Simulation summary

| formula | space group | case | functional | remark | result |
|---|---|---|---|---|---|
| MgAl₂SiO₆ | No. 164 | - | rev-vdW-DF2 | - | directional harmonic mean hole mass ⟨1/mh*⟩⁻¹ 1.269 m_0; median optical transition energy E_med 11.30 eV |
| MgCd₃SeTe₃ | No. 38 | - | WC | - | directional harmonic mean hole mass ⟨1/mh*⟩⁻¹ 0.222 m_0 |
| NaCuMnSe₂ | No. 8 | +0.8% biaxial strain in the (001) plane | DFT (PBEsol) | doubtful | directional harmonic mean hole mass ⟨1/mh*⟩⁻¹ 0.348 m_0 |
| magnesium metasilicate post-perovskite | - | -1.2% uniaxial strain along [100] | HSE06 hybrid DFT | doubtful | directional harmonic mean hole mass ⟨1/mh*⟩⁻¹ 1.154 m_0 |
| Au₂HgGeS₃Se | No. 8 | - | AM05 | doubtful: the gap is so narrow that the bands may be inverted | directional harmonic mean hole mass ⟨1/mh*⟩⁻¹ 0.408 m_0 |
| Ruddlesden-Popper strontium orthostannate | No. 139 | - | LAK | - | directional harmonic mean hole mass ⟨1/mh*⟩⁻¹ 1.413 m_0 |
| Zr₄Rh₄SbAs₃ | No. 215 | -1.5% uniaxial strain along [001] | r2SCAN meta-GGA | - | directional harmonic mean hole mass ⟨1/mh*⟩⁻¹ 0.350 m_0; energy difference ΔE with respect to the unstrained lattice 2.099 meV atom⁻¹; stress along the uniaxial loading direction (positive for tension) -2.294 GPa |
| C₅H₄F₂OS₂ | No. 15 | +1% biaxial strain in the (100) plane | r²SCAN+D3(BJ) | doubtful | directional harmonic mean hole mass ⟨1/mh*⟩⁻¹ 3.682 m_0 |
| Mg2V2O7 | P-1 | +1.5% biaxial strain in the (001) plane | r²SCAN+D3(BJ) | doubtful | directional harmonic mean hole mass ⟨1/mh*⟩⁻¹ 3.278 m_0 |
| MgHg₂Zn₃Te₆ | No. 8 | - | DFT-LDA | - | directional harmonic mean hole mass ⟨1/mh*⟩⁻¹ 0.102 m_0 |
| KVN₂ | No. 227 | - | r2SCAN meta-GGA | doubtful | directional harmonic mean hole mass ⟨1/mh*⟩⁻¹ 0.291 m_0 |
| CClN | No. 129 | - | rVV10 | doubtful | directional harmonic mean hole mass ⟨1/mh*⟩⁻¹ 3.853 m_0 |
| C₆H₈P₂ | No. 14 | - | TASK | - | directional harmonic mean hole mass ⟨1/mh*⟩⁻¹ 0.572 m_0 |
| NaAgGa₂Se₄ | No. 121 | - | DFT-LDA | doubtful | directional harmonic mean hole mass ⟨1/mh*⟩⁻¹ 0.792 m_0 |
| FrRb2TaTe4 | P-42c | P222 order with 33% unlike pairs | DFT (PBEsol) | - | directional harmonic mean hole mass ⟨1/mh*⟩⁻¹ 0.889 m_0; E − E(I4̄2m ordering) 4.667 meV atom⁻¹ |
| copper zinc silicon sulfide (Cu₂ZnSiS₄) | No. 7 | -3% biaxial strain in the (001) plane | r2SCAN meta-GGA | - | directional harmonic mean hole mass ⟨1/mh*⟩⁻¹ 0.955 m_0; energy difference ΔE with respect to the unstrained lattice 16.55 meV atom⁻¹; average in-plane stress (tensile positive) -4.820 GPa |
| ZnInGaSe₃Te | No. 1 | +1.2% uniaxial strain along [100] | DFT (PBEsol) | - | directional harmonic mean hole mass ⟨1/mh*⟩⁻¹ 0.234 m_0; energy difference ΔE with respect to the unstrained lattice 0.377 meV atom⁻¹; stress along the uniaxial loading direction (positive for tension) 0.409 GPa |
| Al₄AsSb₃ | No. 121 | - | LMBJ | - | directional harmonic mean hole mass ⟨1/mh*⟩⁻¹ 0.243 m_0 |
| H₄Hg₂N₂BrCl | No. 25 | +2.4% biaxial strain in the (001) plane | r2SCAN meta-GGA | doubtful | directional harmonic mean hole mass ⟨1/mh*⟩⁻¹ 0.897 m_0 |
| Mg₂InSbO₆ | No. 146 | - | r2SCAN meta-GGA | doubtful | directional harmonic mean hole mass ⟨1/mh*⟩⁻¹ 3.019 m_0 |
| fluorine (F) | No. 87 | - | r²SCAN+D3(BJ) | - | directional harmonic mean hole mass ⟨1/mh*⟩⁻¹ 5.718 m_0 |
| Ge₄H₈N₂S₂ | No. 15 | - | HLE16 | - | directional harmonic mean hole mass ⟨1/mh*⟩⁻¹ 3.880 m_0 |
| PbTi₂GeO₆ | No. 225 | at 8 GPa | DFT-LDA | - | directional harmonic mean hole mass ⟨1/mh*⟩⁻¹ 0.407 m_0 |
| TiSHCl | No. 160 | +0.8% biaxial strain in the (0001) plane | TM | - | directional harmonic mean hole mass ⟨1/mh*⟩⁻¹ 1.085 m_0 |
| TaNbN₂ | No. 44 | -3% biaxial strain in the (001) plane | SCAN | doubtful: the gap is so narrow that the bands may be inverted | directional harmonic mean hole mass ⟨1/mh*⟩⁻¹ 0.723 m_0 |
| HfTiN₂O | No. 107 | - | r2SCAN meta-GGA | doubtful | directional harmonic mean hole mass ⟨1/mh*⟩⁻¹ 0.554 m_0 |
| C₁₆H₁₂O₂ | No. 4 | - | DFT-LDA | - | directional harmonic mean hole mass ⟨1/mh*⟩⁻¹ 3.931 m_0 |
| C₂₀H₁₇N₃O₃ | No. 1 | at 4 GPa | rVV10 | doubtful: the cell isn't fully relaxed | directional harmonic mean hole mass ⟨1/mh*⟩⁻¹ 3.660 m_0 |
| Cd₄SSe₃ | No. 25 | - | PBEsol+D3(BJ) | - | directional harmonic mean hole mass ⟨1/mh*⟩⁻¹ 0.173 m_0 |
| LiTiPtGa | No. 216 | - | DFT-LDA | doubtful | directional harmonic mean hole mass ⟨1/mh*⟩⁻¹ 1.081 m_0 |
| NaBaLaBr₆ | No. 143 | -1% biaxial strain in the (0001) plane | r2SCAN meta-GGA | doubtful | directional harmonic mean hole mass ⟨1/mh*⟩⁻¹ 0.895 m_0 |
| Ge₂Bi₂S₂Te₃ | No. 160 | +1.6% biaxial strain in the (0001) plane | r²SCAN+rVV10 | - | directional harmonic mean hole mass ⟨1/mh*⟩⁻¹ 0.452 m_0; energy difference ΔE with respect to the unstrained lattice 3.476 meV atom⁻¹; average in-plane stress (tensile positive) 1.227 GPa |